Computed values

Compound & Functional & Remark & Result \\
\hline
cubic KMgF₃ (100)/rhombohedral RbHoSe₂ (11-20) interface & r2SCAN+rVV10 with HSE06 band edges & 4f levels left out & valence band offset Ev(KMgF₃) − Ev(RbHoSe₂) -5.27 eV; conduction band offset Ec(KMgF₃) − Ec(RbHoSe₂) 1.96 eV \\
cubic KMgF₃ (110)/tetragonal Ga₂AsP (100) [zincblende (110)] interface, lattice match 2 & r2SCAN+rVV10 with HSE06 band edges & - & valence band offset Ev(KMgF₃) − Ev(Ga₂AsP) -6.60 eV; conduction band offset Ec(KMgF₃) − Ec(Ga₂AsP) 1.44 eV \\
tetragonal BaTiO₃ (100)/orthorhombic KNbO₃ (100) interface & r2SCAN+rVV10 with HSE06 band edges & - & valence band offset Ev(BaTiO₃) − Ev(KNbO₃) 0.644 eV; conduction band offset Ec(BaTiO₃) − Ec(KNbO₃) 0.638 eV \\
cubic NaCl (100)/cubic KMgH₃ (110) interface, lattice match 2 & r2SCAN+rVV10 with HSE06 band edges & - & valence band offset Ev(NaCl) − Ev(KMgH₃) -1.91 eV; conduction band offset Ec(NaCl) − Ec(KMgH₃) 1.16 eV \\